Crystal & Symmetry & Functional & Mean atomic volume [Å3/atom] \\
\hline
Zn4Hg3Se3Te4 & R3m, #160 & PET-OMAD-S (machine-learned potential) & 28 \\